Task: estimate the ωB97M-V//ωB97X-D3(BJ) result for the gas-phase dissociation HfCpF⁺ → HfCp + F⁺ (remark: not checked against measurements).
Answer: ΔE of dissociation at 0 K 17.83 eV